First-principles data

Q: What does r2SCAN+rVV10 give for (Ca, Hf)-codoped w-AlN with Ca on 8.33% and Hf on 8.33% of cation sites ((0001) epitaxial film, -1% biaxial strain, alloy modeled by one Al40Ca4Hf4N48 SQS)?
A: The mean bond length of Hf is 2.043 Å.